{"formula": "CuAu-ordered GaAlN2", "case": "(001) plane strained biaxially by +1%", "xc": "MACE-MPA-0+D3(BJ) (machine-learned potential)", "E_strain [meV per atom]": 1.666, "avg. in-plane stress (+ = tension) [GPa]": 2.417}
{"formula": "rhombohedral BaTiO3", "sg": "R3m, no. 160", "case": "(0001) plane strained biaxially by +1.2%", "xc": "PET-OMat-S+D3(BJ) (machine-learned potential)", "E_strain [meV per atom]": 3.418, "avg. in-plane stress (+ = tension) [GPa]": 3.353}
{"formula": "WMo3N4", "sg": "P-3m1, no. 164", "case": "uniaxially strained by -2.25% along [0001]", "xc": "r2SCAN meta-GGA", "remark": "doubtful", "E_strain [meV per atom]": 11.23}
{"formula": "PtCu4", "sg": "R-3m, no. 166", "case": "(0001) plane strained biaxially by +1.5%", "xc": "WC", "remark": "doubtful", "E_strain [meV per atom]": 6.484}
{"formula": "orthorhombic LaLuO3", "case": "(010) plane strained biaxially by -0.8%", "xc": "GGA-PBEsol", "E_strain [meV per atom]": 1.894, "avg. in-plane stress (+ = tension) [GPa]": -2.472}
{"formula": "CdInAlO4", "sg": "R3m", "case": "+0.8% biaxial strain in the (11-20) plane", "xc": "GGA-PBEsol", "E_strain [meV per atom]": 1.077, "avg. in-plane stress (+ = tension) [GPa]": 1.938}
{"formula": "InAlP2", "sg": "P3m1, no. 156", "case": "(0001) plane strained biaxially by +0.5%", "xc": "PBE+D3", "E_strain [meV per atom]": 0.542, "avg. in-plane stress (+ = tension) [GPa]": 0.762}
{"formula": "baddeleyite-type HfO2", "case": "(001) plane strained biaxially by +1%", "xc": "PET-OMat-S (machine-learned potential)", "E_strain [meV per atom]": 2.878, "avg. in-plane stress (+ = tension) [GPa]": 3.894}